Simulation summary

At the r²SCAN+rVV10 level, (dimethylamino)trimethylsilane adsorbed on hydroxylated h-La2O3(0001) with 10.0 OH nm⁻² (1.20 nm² cell) (remark: the slab has a lower form; the surface has many forms, and lower ones may exist) shows a closest approach of the molecule's N to any surface H atom of 1.91 Å and a Bader net charge of the adsorbate of 0.01 e. At the r²SCAN+rVV10 level, tetrakis(dimethylamido)hafnium adsorbed on a full inhibitor layer of bis(dimethylamino)dimethylsilane (bound by SiMe2(NMe2)2 + H* → SiC4H12N* + C2H7N; 2.0 per nm²), less one molecule per cell, on a-TiO2 with an OH site density of 4.1 sites/nm² (1.46 nm² cell) (remark: one patch of a glass that a learned potential made) shows a closest approach of the molecule's N to any surface H atom of 1.91 Å, a closest approach of the molecule's N to any surface Ti atom of 2.11 Å, a closest approach of the molecule's Hf to any surface O atom of 2.12 Å, a vertical position of the precursor's Hf atom relative to the topmost non-hydrogen atom of the unperturbed layer, positive above of -0.7 Å and a Bader net charge of the adsorbate of 0.25 e. According to r²SCAN+rVV10, (diisopropylamino)silane adsorbed on amorphous SiO2 with a methylated surface, used as a model of SiOCH, having 2.8 Si-CH3 and 1.4 OH per square nanometer (1.45 nm² cell) (remark: one patch of a glass that a learned potential made; the slab may have a lower form) has a closest approach of the molecule's N to any surface H atom of 1.81 Å and a Bader net charge of the adsorbate of 0.07 e. According to r²SCAN+rVV10, tetrakis(dimethylamido)hafnium adsorbed on a full inhibitor layer of bis(dimethylamino)dimethylsilane (bound by SiMe2(NMe2)2 + H* → SiC4H12N* + C2H7N; 3.1 per nm²), less one molecule per cell, on a-Ta2O5 with an OH site density of 4.7 sites/nm² (1.27 nm² cell) (remark: one patch of a glass that a learned potential made; the slab has a lower form) has a closest approach of the molecule's N to any surface H atom of 1.56 Å, a vertical position of the precursor's Hf atom relative to the topmost non-hydrogen atom of the unperturbed layer, positive above of -0.9 Å and a Bader net charge of the adsorbate of 0.13 e. At the r²SCAN+rVV10 level, aniline adsorbed on GaN(0001) with θ(OH) = 0.75 and θ(H2O) = 0.25 per top-layer Ga atom (1.05 nm² cell) (remark: the polar slab has an unscreened field; the slab has a lower form) shows a closest approach of the molecule's N to any surface H atom of 1.82 Å, a closest approach of the molecule's H to any surface O atom of 2.10 Å and a Bader net charge of the adsorbate of 0.06 e. According to r²SCAN+rVV10, tetrakis(dimethylamido)molybdenum adsorbed on Cu2O(100) with 5.6 bridging OH per nm² (a model of copper's native oxide) (1.43 nm² cell) has a closest approach of the molecule's N to any surface H atom of 1.75 Å and a Bader net charge of the adsorbate of 0.02 e. According to r²SCAN+rVV10, tetrakis(ethylmethylamido)hafnium adsorbed on a full inhibitor layer of butanethiol (bound by BuSH + OH* → C4H9S* + H2O; 3.3 per nm²), less one molecule per cell, on a-HfO2 with an OH site density of 6.7 sites/nm² (1.19 nm² cell) (remark: one patch of a glass that a learned potential made) has a closest approach of the molecule's N to any surface H atom of 1.91 Å, a vertical position of the precursor's Hf atom relative to the topmost non-hydrogen atom of the unperturbed layer, positive above of 1.7 Å and a Bader net charge of the adsorbate of 0.05 e. According to r²SCAN+rVV10, (dimethylamino)trimethylsilane adsorbed on amorphous Si3N4 with 4.3 F and 4.3 NH per nm² (1.16 nm² cell) (remark: one patch of a glass that a learned potential made; the slab has a lower form) has a closest approach of the molecule's N to any surface H atom of 2.03 Å and a Bader net charge of the adsorbate of 0.05 e.